SrXe3F18P2 (C2/m) / r²SCAN+rVV10 shifted to the HSE06 gap / refractive index at 589 nm for light polarized along b: 1.50 / refractive index (589 nm, 31° from c): 1.54 / refractive index n at 22° from [100] (λ = 589 nm): 1.63
Ga2TeS4 (I4/m) / r²SCAN+rVV10 shifted to the HSE06 gap / ordinary index no at 589 nm (E ⊥ c): 3.16 / refractive index nc at 589 nm: 2.50
ULiGeO5 (C2/c) / r²SCAN+U shifted to the HSE06 gap / refractive index n at 6° from [100] (λ = 589 nm): 1.87 / refractive index at 589 nm for light polarized along b: 1.90 / refractive index at 589 nm for light polarized nearly perpendicular to the ab plane: 1.95
MoFeSr3O7 (I4mm) / r²SCAN+U shifted to the HSE06 gap / ordinary index no at 589 nm (E ⊥ c): 2.37 / refractive index nc at 589 nm: 2.46
AcNaS2 (I4_1/amd) / r²SCAN+rVV10 shifted to the HSE06 gap / ordinary index no at 589 nm (E ⊥ c): 2.25 / refractive index nc at 589 nm: 2.24
Bi2AlK3 (Ibam) / r²SCAN+rVV10 shifted to the HSE06 gap / index of refraction for a-polarized light (589 nm): 3.31 / refractive index at 589 nm for light polarized along b: 2.91 / refractive index nc at 589 nm: 3.57
Nb2SrFr2O7 (C2/m) / r²SCAN shifted to the HSE06 gap / refractive index at 589 nm for light polarized almost perpendicular to the bc plane: 2.08 / refractive index at 589 nm for light polarized along b: 2.10 / refractive index (589 nm, 5° from c): 2.16
PTeSe3 (P2_1/c) / r²SCAN+rVV10 shifted to the HSE06 gap / refractive index at 589 nm for light polarized almost perpendicular to the bc plane: 3.45 / refractive index (589 nm, 7° from c): 3.68 / refractive index at 589 nm for light polarized along b: 3.69
K5AuAs2 (P63/mmc) / r²SCAN+rVV10 shifted to the HSE06 gap / ordinary index no at 589 nm (E ⊥ c): 2.62 / refractive index nc at 589 nm: 4.50
ordered In0.5Al0.5Se (Cm) / r²SCAN+rVV10 shifted to the HSE06 gap / refractive index n at 19° from [100] (λ = 589 nm): 3.28 / refractive index (589 nm, 10° from c): 3.23 / refractive index at 589 nm for light polarized along b: 3.29
TaPbRbS4 (P2_1/m) / r²SCAN+rVV10 shifted to the HSE06 gap / refractive index at 589 nm for light polarized nearly perpendicular to the ab plane: 2.42 / refractive index at 589 nm for light polarized along b: 2.48 / refractive index n at 3° from [100] (λ = 589 nm): 2.62
BiSr2F (Cmce) / r²SCAN+rVV10 shifted to the HSE06 gap / index of refraction for a-polarized light (589 nm): 3.71 / refractive index at 589 nm for light polarized along b: 3.41 / refractive index nc at 589 nm: 4.06